First-principles data

Task: estimate the r2SCAN+rVV10 result for amorphous Al0.54Hf0.32Zr0.14O1.73 (remark: a learned potential made the glass).
Answer: harmonic phonon specific heat at 100 K 0.150 J/(g K), harmonic phonon specific heat at 150 K 0.241 J/(g K), harmonic phonon specific heat at 200 K 0.318 J/(g K), harmonic phonon specific heat at 250 K 0.379 J/(g K), harmonic phonon specific heat at room temperature 0.425 J/(g K) and harmonic phonon specific heat at 400 K 0.487 J/(g K)

Q: What does r2SCAN+rVV10 give for amorphous As0.29Sb0.35S0.36 (remark: a learned potential made the glass)?
A: The harmonic phonon specific heat at 100 K is 0.217 J/(g K), the harmonic phonon specific heat at 150 K is 0.264 J/(g K), the harmonic phonon specific heat at 200 K is 0.288 J/(g K), the harmonic phonon specific heat at 250 K is 0.301 J/(g K), the harmonic phonon specific heat at room temperature is 0.309 J/(g K) and the harmonic phonon specific heat at 400 K is 0.317 J/(g K).

Q: What does HSE give for a missing oxygen atom (VO) in amorphous Hf–Si–N–O (18.2 at.% Hf, 18.2 at.% Si, 18.2 at.% N and 45.5 at.% O) (site-to-site average) (remark: this method missed its lab check in oxides; a learned potential made the glass; only 2 of 6 sites gave a value)?
A: The vertical transition level (-1 → -2) relative to the valence band maximum is 4.91 eV and the -1 → -2 charge transition level below the conduction band bottom, atoms fixed in the relaxed structure of charge state -1 is -0.45 eV.

Task: estimate the HSE result for nitrogen incorporated on the oxygen site (NO) in amorphous Al–Si–O (25 at.% Al, 12.5 at.% Si and 62.5 at.% O) (site-to-site average) (remark: this method failed its lab check; a learned potential made the glass; HSE06 spreads holes too much in silica).
Answer: effective electron–electron correlation energy U (charge state 0) 1.03 eV

Task: estimate the r2SCAN+rVV10 result for amorphous Ti0.75Ta0.25O2.125 (remark: a learned potential made the glass).
Answer: high-frequency dielectric constant 5.20 and static dielectric constant ε0 27.0

Q: What does r2SCAN+rVV10 give for amorphous C80H20 at 2.796 g/cm³ (remark: a learned potential made the glass)?
A: The Young's modulus is 543.965 GPa, the average CN is 3.642, the average bond length is 1.506 Å, the E_form is 0.421 eV per atom and the mean normal stress (positive in compression) is 17.131 GPa.

Task: estimate the r2SCAN+rVV10 result for amorphous Al0.78La0.12Sr0.1O1.45 (remark: a learned potential made the glass).
Answer: mass density (ρ) 3.79 g cm⁻³

Q: What does r2SCAN+rVV10 give for a-Sn-In-Si-O (cation ratio Sn:In:Si = 40:36:24) (remark: a learned potential made the glass)?
A: The mean Born effective charge (BEC) on indium atoms is 3.33 e, the mean Born effective charge (BEC) on oxygen atoms is -1.98 e, the mean Born effective charge (BEC) on silicon atoms is 3.33 e and the mean Born effective charge (BEC) on tin atoms is 3.99 e.

Task: estimate the HSE result for Yb on La's site in amorphous La2Si2O7 (remark: this method missed its lab check; a learned potential made the glass).
Answer: standard deviation of the site distribution of vertical levels for the 0 to -1 transition, referenced to the valence band top 0.26 eV and standard deviation of the site distribution of vertical levels for the -1 to 0 transition, referenced to the valence band top 0.31 eV

Q: What does r2SCAN with HSE06's shift give for amorphous Al0.7Si0.3O1.65 (remark: a learned potential made the glass)?
A: The theoretical optical band gap Eg from the Tauc plot is 5.918 eV and the index of refraction (n) for 633 nm light is 1.633.

Task: estimate the r2SCAN+rVV10 result for amorphous Ga0.2Ge0.18Se0.12S0.5 (remark: a learned potential made the glass).
Answer: harmonic phonon specific heat at 100 K 0.256 J/(g K), harmonic phonon specific heat at 150 K 0.335 J/(g K), harmonic phonon specific heat at 200 K 0.382 J/(g K), harmonic phonon specific heat at 250 K 0.410 J/(g K), harmonic phonon specific heat at room temperature 0.427 J/(g K) and harmonic phonon specific heat at 400 K 0.447 J/(g K)

Q: What does r2SCAN+rVV10 give for amorphous Si75Ba25 oxide (remark: a learned potential made the glass)?
A: The mass density (ρ) is 3.282 g cm⁻³, the Young's modulus is 60.118 GPa, the average coordination number of the cations is 4.889, the average bond length is 2.098 Å and the E_form is -3.087 eV per atom.

Q: What does r2SCAN+rVV10 give for amorphous Hf83Lu12Al5 oxynitride with 50% N (remark: a learned potential made the glass; this method failed its lab check; its conductivities tend to be low)?
A: The κAF at 100 K is 0.399 W m-1 K-1, the κAF at 150 K is 0.535 W m-1 K-1, the κAF at 200 K is 0.642 W m-1 K-1, the κAF at 250 K is 0.722 W m-1 K-1, the κAF at 400 K is 0.854 W m-1 K-1 and the κAF at 500 K is 0.896 W m-1 K-1.

Q: What does r2SCAN+rVV10 give for amorphous Ge32As7Se61 (remark: a learned potential made the glass; its conductivities tend to be high)?
A: The k_min(300 K) in the Cahill-Pohl model is 0.28 W m-1 K-1, the high-temperature amorphous limit of thermal conductivity (Cahill–Pohl) is 0.28 W m-1 K-1, the P-wave velocity VP is 2.33 km s⁻¹ and the shear sound velocity is 1.27 km s⁻¹.

Task: estimate the r²SCAN result for amorphous Si0.61B0.21P0.18O1.985 (remark: a learned potential made the glass).
Answer: static dielectric constant ε0 3.873

Task: estimate the r2SCAN+rVV10 result for amorphous Si0.58Al0.24Sr0.11B0.07O1.735 (remark: a learned potential made the glass).
Answer: high-frequency dielectric constant 2.34 and static dielectric constant ε0 5.99

Task: estimate the r²SCAN result for amorphous Si0.6Y0.4O1.8 (remark: a learned potential made the glass).
Answer: E_form -3.264 eV per atom

Q: What does r2SCAN+rVV10 give for amorphous Si0.85Sr0.15O1.85 (remark: a learned potential made the glass)?
A: The harmonic phonon specific heat at 100 K is 0.256 J/(g K), the harmonic phonon specific heat at 150 K is 0.386 J/(g K), the harmonic phonon specific heat at 200 K is 0.494 J/(g K), the harmonic phonon specific heat at 250 K is 0.583 J/(g K), the harmonic phonon specific heat at room temperature is 0.658 J/(g K) and the harmonic phonon specific heat at 400 K is 0.772 J/(g K).

Task: estimate the r2SCAN+rVV10 result for amorphous PbO–SiO2 (49.3 mol% PbO, 50.7 mol% SiO2) (remark: a learned potential made the glass).
Answer: mean Born effective charge (BEC) on oxygen atoms -2.05 e, mean Born effective charge (BEC) on lead atoms 2.86 e and mean Born effective charge (BEC) on silicon atoms 3.33 e

Task: estimate the r2SCAN+rVV10 result for amorphous Ge0.4Si0.12Te0.28Se0.2 (remark: a learned potential made the glass).
Answer: mass density (ρ) 4.846 g cm⁻³, Young's modulus 33.488 GPa, average CN 3.017, average bond length 2.540 Å and E_form -0.026 eV per atom

Task: estimate the r2SCAN+rVV10 result for amorphous Si0.6La0.24Al0.16O1.8 (remark: a learned potential made the glass).
Answer: mean Born effective charge (BEC) on aluminum atoms 2.74 e, mean Born effective charge (BEC) on lanthanum atoms 3.88 e, mean Born effective charge (BEC) on oxygen atoms -1.84 e and mean Born effective charge (BEC) on silicon atoms 3.22 e

Task: estimate the r2SCAN+rVV10 result for a-Ta-Bi-Hf-O (cation ratio Ta:Bi:Hf = 57:22:21) (remark: a learned potential made the glass).
Answer: mass density (ρ) 8.345 g cm⁻³, Young's modulus 96.067 GPa, average coordination number of the cations 5.856, average bond length 2.078 Å and E_form -2.898 eV per atom

Task: estimate the r2SCAN+rVV10 result for amorphous Ta0.5Al0.26Si0.24O2.12 (remark: a learned potential made the glass).
Answer: mass density (ρ) 5.411 g cm⁻³, Young's modulus 90.526 GPa, average coordination number of the cations 4.823, average bond length 1.844 Å and E_form -3.033 eV per atom

Task: estimate the r²SCAN result for amorphous Si82Y11P7 oxide (remark: a learned potential made the glass).
Answer: static dielectric constant ε0 4.832